Simulation summary

* Ba2AgMg4Al3 (space group P-4m2): PBEsol average volume per atom 27 Å^3/atom
* orthorhombic Ru2TaVO8 (space group Imm2), -1.2% biaxial strain parallel to (010): r2SCAN average volume per atom 10 Å^3/atom
* HfTaSnSe6 (space group P3m1): r²SCAN+D3(BJ) average volume per atom 24 Å^3/atom
* orthorhombic Ba3SrAu2O (space group Cmmm): MACE-MPA-0 (machine-learned potential) average volume per atom 34 Å^3/atom